First-principles data

formula	system	theory	remark	stable charge with the Fermi level at the VBM of Si0.75Ge0.25 [e]	stable charge with the Fermi level at the CBM of Si0.75Ge0.25 [e]
N on Si's site near the interface of pseudomorphic Si0.75Ge0.25 on Si(001)	7.9 Å from interface 1 on the Si0.75Ge0.25 side, at a site with 1 Ge and 3 Si nearest neighbours	r2SCAN meta-GGA	one site in one model; shallow levels aren't counted	0.00	-1